reaction TiBr4* + H* → TiBr3* + HBr* on Si/Ti-terminated C54-TiSi2(131) (axes a < b < c) by harmonic transition-state theory on r²SCAN+rVV10//rev-vdW-DF2 (remark: the same calculation in rev-vdW-DF2 missed its lab check on barriers; probably too high; only an estimate, as no saddle converged) -> log10 of the forward reaction rate per site in s⁻¹ at unit coverages and 200 °C 0.3, log10 of the forward reaction rate per site in s⁻¹ at unit coverages and 300 °C 2.8, log10 of the forward reaction rate per site in s⁻¹ at unit coverages and 400 °C 4.7, 300 °C reverse rate constant per site at unit coverages, log10(k/s⁻¹) 13.1
interfacial Si in the Mo(110)/Si₃N₄(0001) coincidence interface (beta polymorph of Si₃N₄), solute on an Mo site 1.1 Å from the interface, one per 1.05 nm², 15:2 cell match, 19.5° rotation, Si₃N₄ strain 3.6% and 1.5% by DFT (r2SCAN) (remark: not checked against measurements; an idealized interface, with no sites tried inside the Si3N4) -> E_seg relative to a substitutional site in bulk Mo (negative if bound) -0.58 eV
CCCCC* → CCC* + C2* reaction on silicon-terminated IrSi(011) (axes b < a < c) by r²SCAN+rVV10//rev-vdW-DF2 (remark: not checked against measurements) -> ΔE_rxn (species adsorbed separately) 0.56 eV
bare Cu(111) facet, reaction H2 → H* + H* (dissociative adsorption), periodic surface cell, 0.88 nm² by transition-state theory on rev-vdW-DF2//r²SCAN+rVV10 (remark: r2SCAN+rVV10 missed its lab check on barriers) -> log10 of the reaction rate per free site in s⁻¹ from the gas at 1 Torr and 100 °C -2.3, log10 of the reaction rate per free site in s⁻¹ from the gas at 1 Torr and 200 °C -0.9, log10 of the reaction rate per free site in s⁻¹ from the gas at 1 Torr and 300 °C 0.0, log10 of the reaction rate per free site in s⁻¹ from the gas at 1 Torr and 400 °C 0.7
gas-phase dissociative electron attachment e⁻ + IrCp → Ir + Cp⁻ by r²SCAN-D4//ωB97X-D3(BJ) (remark: not checked against measurements; includes a large, rough spin-orbit shift) -> thermochemical reaction threshold ΔE(0 K) 1.35 eV
pair of neutral Al and Ir atoms in vacuum, lowest state found, impact parameter b = 0, vs. Ecm by scalar-relativistic PBE0 (remark: not checked against measurements) -> minimum interatomic separation R_min in a collision at 300 eV 0.792 Å, minimum interatomic separation R_min in a collision at 1000 eV 0.560 Å, minimum interatomic separation R_min in a collision at 3000 eV 0.3904 Å
gallium nitride, Na_Ga center, charge 0, spin 1, about Cs symmetry, nucleus: Ga with 4 N at 1.93 to 1.94 Å, 1.94 Å from the atom with the most spin, mean of 2 alike, the lower in isotropic coupling's size of 2 such by hybrid DFT (HSE06) -> CQ(⁶⁹Ga) 15.4 MHz, nuclear quadrupole coupling asymmetry η 0.18, N↑ − N↓ in the atom's Voronoi cell -0.007 electrons, s-projected spin magnetization within the atom's PAW sphere -0.006 electrons, p-projected spin magnetization within the atom's PAW sphere -0.012 electrons, d-projected spin magnetization within the atom's PAW sphere 0.009 electrons
bare (-111) surface of the monoclinic polymorph of HfO₂, ordered monolayer of the phosphonic acid C11H26NO3P (R-PO(OH)2 → RPO3H* + H*, R = 11-aminoundecyl, H* on a surface anion) by optB88-vdW on rev-vdW-DF2 geometries (remark: this kind of calculation missed its lab check; at one density or more, a proton has passed between the heads, so the equation gives their average form; at one density or more, protons moved, so the layer isn't quite the equation's product) -> more stable of the coverages 2.29 and 4.58 by energy per molecule 2.29 molecules/nm²